{"formula": "AlAuCu2S4", "sg": "I-42m, no. 121", "case": "Zn replacing Al, sublattice concentration 1/4", "xc": "SOGGA", "remark": "doubtful: it includes the strain energy of another functional's geometry", "energy of substitution [eV]": 1.39}
{"formula": "IrYZn", "sg": "P31m, no. 157", "case": "Gd replacing Y, sublattice concentration 1/9", "xc": "optPBE-vdW", "remark": "doubtful: it includes the strain energy of another functional's geometry", "energy of substitution [eV]": 0.06}